Simulation summary

With PBEsol on HSE06 geometries, we obtain for a defect pair of a substitutional Au impurity and an interstitial H atom in diamond cubic Si [No. 227] (charge 0, spin 1, about Cs symmetry, nucleus: Si with 4 Si at 2.35 to 2.36 Å, 3.77 Å from the atom with the most spin, mean of 2 alike) (remark: the ground state is unsure; the isotropic part lacks core polarization) a ²⁹Si isotropic hyperfine coupling constant of -8.32 MHz and an A_dip(²⁹Si) (A∥ = A_iso + 2A_dip) of -2.06 MHz.
With r2SCAN on HSE06 geometries, we obtain for a defect pair of P on the Si site and a Si-site vacancy in 4H-SiC (4H polytype, charge -1, spin 1, on the hexagonal site of Si and the quasi-cubic site of Si, about Cs symmetry, nucleus: Si with 4 C at 1.82 to 1.92 Å, 3.68 Å from the atom with the most spin) (remark: the isotropic part lacks core polarization) a ²⁹Si isotropic hyperfine coupling constant of 10.2 MHz and an A_dip(²⁹Si) (A∥ = A_iso + 2A_dip) of 0.05 MHz.
Calculations on a defect pair of F on the O site and a Si-site vacancy in alpha-quartz SiO₂ [No. 154] (charge -2, spin 1/2, about C1 symmetry, nucleus: Si with 4 O at 1.61 to 1.62 Å, 4.23 Å from the atom with the most spin) with r2SCAN on HSE06 geometries (remark: HSE06, which gave the structure, may spread the hole too far; the isotropic part lacks core polarization) yield a ²⁹Si isotropic hyperfine coupling constant of -4.64 MHz and an A_dip(²⁹Si) (A∥ = A_iso + 2A_dip) of -0.57 MHz.